Ge dangling bond back-bonded to two Ge and one O near the Al2O3/Ge(001) interface, 0.3 Å into the Ge from interface 2, the lower (001) face of Ge against Al2O3, total charge 0, reaction: Ge• + H2 → Ge-H + H; HSE06 (remark: one path at one site in one model; the released atom ends up bonded, not free; an end point may not be fully relaxed; the path dips below its start; not checked against measurements); energy of the initial state relative to the neutral dangling bond alone and H2 in the gas 0.37 eV
2×1-reconstructed Si(100) slab with both atoms of every dimer singly H-terminated, Hf atom (in Cl3Hf; bonded to 3 Cl, and to Si of the surface) of the adsorbed product of the step Si-H* + HfCl4 → Si-HfCl3* + HCl, adsorbate coverage of 0.85 per nm²; r2SCAN ΔSCF on r2SCAN+rVV10 geometries (remark: not checked against measurements; the product may have lower forms; less sure for a transition metal in a compound); initial-state part of the Hf 4f7/2 shift (relative to Hf bonded to 4 Cl in gaseous HfCl4) -0.45 eV
Al substituting for Si at the Σ9 (221)[1-10] symmetric tilt grain boundary in fluorite CoSi2, one solute per 1.27 nm² of boundary area; r2SCAN (remark: not checked against measurements); Rice-Wang change in the work of separation per solute atom (negative if embrittling) (solute at its most stable site on either fracture surface) 0.32 eV; change in the work of separation per area (solute at its most stable site on either fracture surface) 0.04 J/m²; free-surface segregation energy from a substitutional site in bulk CoSi2 (negative if bound) (solute at its most stable site on either fracture surface) -0.07 eV
H adatom on the Ru(0001) surface with an initial Cl areal density of 5.9 nm⁻², surface cell area 1.02 nm²; rev-vdW-DF2; shortest bond from adsorbate H to surface Ru 1.83 Å
decomposition of adsorbed Mo(PF2)(PF3)2 to adsorbed Mo(PF2)(PF3) and adsorbed PF3 on the Mo(110) surface; harmonic transition-state theory on RPBE//rev-vdW-DF2 (remark: further bonds break past the saddle); log10 of the forward rate constant in s⁻¹ (200 °C) 6.8; log10 of the forward rate constant in s⁻¹ (300 °C) 7.8; log10 of the forward rate constant in s⁻¹ (400 °C) 8.5; log10 of the backward rate constant in s⁻¹ (300 °C, per site at unit coverages) 1.7
SiH3 adlayer on the Si-terminated PtSi(011) surface (axes b < a < c), surface cell area 1.58 nm²; rev-vdW-DF2; work function (7.6 per nm²) 4.70 eV; mean Bader charge per adsorbate (7.6 per nm²) 0.19 e; work function (8.9 per nm²) 4.74 eV; mean Bader charge per adsorbate (8.9 per nm²) 0.21 e; work function (10.1 per nm²) 4.56 eV; mean Bader charge per adsorbate (10.1 per nm²) 0.20 e
gas-phase ion-pair formation e⁻ + SnCl3(NEt2) → SnCl3⁻ + NEt2⁺ (rearranged) + e⁻; B2GP-PLYP-D3(BJ)//ωB97X-D3(BJ) (remark: not checked against measurements); thermochemical threshold energy at 0 K 3.54 eV
biaxially strained (−3.0%) clean Si(001)-(2×1), reaction As (second layer) + Si (top layer) → As (top layer) + Si (second layer) (direct exchange between the top two layers; the two bonded atoms swap places directly, with no adatom or vacancy to help), 2.22 nm² surface cell; HSE06-D3(BJ)//r2SCAN+rVV10 (remark: not checked against measurements; a bare dimer is flat rather than buckled in some state; its electronic state is in doubt); activation barrier 1.34 eV; reverse barrier 2.30 eV; overall barrier (largest rise from any state to a later one) 1.34 eV